First-principles data

Q: What does optB88-vdW give for a neutral C vacancy (next to 1 Hf and 5 Ta) in HfTa3C4 [Cmmm] (32-atom cell, from the pure elements) (remark: doubtful: it includes the strain energy of another functional's geometry)?
A: The formation energy E_f is 0.89 eV.

Q: What does r²SCAN+rVV10 give for a neutral Se-on-Pb antisite (next to 6 Se) in Pb3Sn2SSe4 [I4/mmm] (30-atom cell, from the pure elements)?
A: The formation energy E_f is 2.40 eV.

Q: What does GAM give for the neutral V_S defect (site 3 of 6) in NaYP2S6 [P-1] (40-atom host supercell, chemical potentials taken from the elemental phases) (remark: doubtful: it includes the strain energy of another functional's geometry)?
A: The formation energy E_f is 1.30 eV.

Q: What does DFT-r2SCAN give for a neutral Ga-on-P antisite (site 7 of 7) in In3Ga4P7 [R3m] (42-atom cell, from the pure elements) (remark: doubtful)?
A: The formation energy E_f is 2.46 eV.

Q: What does N12 give for the neutral V_Ni defect in Fe7Pt3Ni2 [P2/m] (24-atom host supercell, chemical potentials taken from the elemental phases) (remark: doubtful: it includes the strain energy of another functional's geometry)?
A: The formation energy E_f is 2.20 eV.

Task: estimate the DFT-HSE06 result for a neutral Ag vacancy (site 1 of 2) in Ba4Ag2O [P21/m] (28-atom cell, from the pure elements) (remark: doubtful: it includes the strain energy of another functional's geometry).
Answer: formation energy E_f 0.41 eV

Task: estimate the DFT-HSE06 result for a neutral Rb-on-K antisite in RbKCa2Sb2 [P4mm] (24-atom cell, from the pure elements) (remark: doubtful: it includes the strain energy of another functional's geometry).
Answer: formation energy E_f -0.03 eV

Task: estimate the DFT-PBEsol result for a neutral S-on-Pb antisite (site 1 of 7) in Pb7SSe2Te4 [P1] (28-atom cell, from the pure elements).
Answer: formation energy E_f 1.87 eV

Q: What does DFT-r2SCAN give for a neutral Ga vacancy in YNiGa [Pnma] (24-atom cell, from the pure elements)?
A: The formation energy E_f is 2.38 eV.

Q: What does DFT (LDA) give for the neutral Pt_S defect in SnPt2S2Se4 [C2/m] (27-atom host supercell, chemical potentials taken from the elemental phases) (remark: doubtful: it includes the strain energy of another functional's geometry)?
A: The formation energy E_f is 1.82 eV.

Q: What does DFT-HSE06 give for the neutral Pd_i defect in Hf2ZrPd4Si4 [C2/m] (33-atom host supercell, chemical potentials taken from the elemental phases) (remark: doubtful: it includes the strain energy of another functional's geometry)?
A: The formation energy E_f is 2.26 eV.

Q: What does vdW-DF give for the neutral V_Zr defect (site 2 of 2) in Zr2TiGeO8 [Cmm2] (24-atom host supercell, chemical potentials taken from the elemental phases) (remark: doubtful: it includes the strain energy of another functional's geometry)?
A: The formation energy E_f is 15.24 eV.

Task: estimate the MACE-MPA-0 (machine-learned potential) result for the neutral V_Bi defect (5-fold site) in Ba2GeBi5 [I4mm] (32-atom host supercell, chemical potentials taken from the elemental phases).
Answer: formation energy E_f 0.55 eV

Q: What does DFT-PBEsol give for the neutral Sc_Co defect in ScCo4Al8 [I4/mmm] (26-atom host supercell, chemical potentials taken from the elemental phases) (remark: doubtful: it relaxed to a cell whose proportions differ from the given one's by over 8%)?
A: The formation energy E_f is 2.09 eV.

Task: estimate the PET-OMat-S (machine-learned potential) result for the neutral V_Al defect (next to 3 As and 1 P) in Ga3Al3P4As2 [Cm] (36-atom host supercell, chemical potentials taken from the elemental phases).
Answer: formation energy E_f 3.86 eV

Q: What does MACE-MPA-0 (machine-learned potential) give for the neutral V_Au defect (next to 10 Au and 2 Cu) in Au5Cu [P-62m] (36-atom supercell, Cu-rich conditions)?
A: The formation energy E_f is 0.50 eV.

Q: What does vdW-DF give for the neutral V_Zn defect (site 1 of 2) in ordered Zr2.5Ti0.5Zn2 [P4/mmm] (40-atom host supercell, chemical potentials taken from the elemental phases) (remark: doubtful: it includes the strain energy of another functional's geometry)?
A: The formation energy E_f is 1.30 eV.

Task: estimate the r²SCAN+rVV10 result for a neutral vanadium interstitial in Ca2VN3 [Cmc21] (36-atom host supercell, chemical potentials taken from the elemental phases) (remark: doubtful: it includes the strain energy of another functional's geometry).
Answer: formation energy E_f 3.12 eV

Task: estimate the DFT-PBEsol result for the neutral V_Ge defect (site 1 of 2) in 4H-GeC (32-atom supercell, C-rich conditions).
Answer: formation energy E_f 7.15 eV

Q: What does MACE-MPA-0 (machine-learned potential) give for the neutral Al_In defect (site 1 of 2) in In2GaAlAs4 [R3m] (32-atom host supercell, chemical potentials taken from the elemental phases)?
A: The formation energy E_f is -0.53 eV.

Q: What does DFT-PBEsol give for the neutral As_P defect in Ga3AlP2As2 [Fmm2] (32-atom host supercell, chemical potentials taken from the elemental phases)?
A: The formation energy E_f is 0.20 eV.

Q: What does DFT (LDA) give for the neutral Si_i defect in CoNi3Si8 [Cmmm] (24-atom host supercell, chemical potentials taken from the elemental phases) (remark: doubtful: it includes the strain energy of another functional's geometry)?
A: The formation energy E_f is 4.20 eV.

Q: What does DFT-r2SCAN give for the neutral V_Mg defect in MgZr2N [R3m] (28-atom host supercell, chemical potentials taken from the elemental phases)?
A: The formation energy E_f is 2.34 eV.

Q: What does TM give for the neutral V_Hg defect (site 5 of 5) in Hg5ZnTe6 [P3m1] (48-atom host supercell, chemical potentials taken from the elemental phases) (remark: doubtful: it includes the strain energy of another functional's geometry)?
A: The formation energy E_f is 1.37 eV.

Q: What does PET-OMat-S (machine-learned potential) give for the neutral V_Sr defect (9-fold site) in Sr5Ge2Sb [Fmmm] (32-atom host supercell, chemical potentials taken from the elemental phases)?
A: The formation energy E_f is 1.41 eV.

Task: estimate the DFT-r2SCAN result for the neutral V_La defect in LaPt3Al2 [P6/mmm] (36-atom host supercell, chemical potentials taken from the elemental phases).
Answer: formation energy E_f 2.79 eV

Q: What does DFT-PBEsol give for the neutral C_i defect in LaZrN2 [R-3m] (28-atom host supercell, chemical potentials taken from the elemental phases)?
A: The formation energy E_f is 3.39 eV.

Task: estimate the r²SCAN+D3(BJ)-ATM result for the neutral H_i defect in Sc5In2AlN8 [P2/m] (32-atom host supercell, chemical potentials taken from the elemental phases).
Answer: formation energy E_f 1.49 eV

Q: What does DFT-HSE06 give for the neutral V_In defect in Pt2CuIn [I4/mmm] (32-atom host supercell, chemical potentials taken from the elemental phases) (remark: doubtful: it includes the strain energy of another functional's geometry)?
A: The formation energy E_f is 3.23 eV.

Task: estimate the DFT-r2SCAN result for a neutral O interstitial in InAl5P2As4 [Pm] (24-atom cell, from the pure elements).
Answer: formation energy E_f -2.09 eV

Q: What does DFT-PBEsol give for a neutral Cd vacancy (site 1 of 4) in Cd4ZnS4Te [Cm] (30-atom cell, from the pure elements)?
A: The formation energy E_f is 2.62 eV.

Task: estimate the DFT-r2SCAN result for the neutral H_i defect in ScBiS2 [P1] (32-atom host supercell, chemical potentials taken from the elemental phases) (remark: doubtful: a reported test of magnetic order or of stability may not show what is said of it).
Answer: formation energy E_f 0.37 eV